DFT results

ordered Ga0.5Al0.5P (P-4m2, no. 115), -1% (001) biaxial strain | DFT-PBE (remark: without LO-TO splitting) | highest phonon wavenumber at q = 0 (without LO–TO splitting) 428 1/cm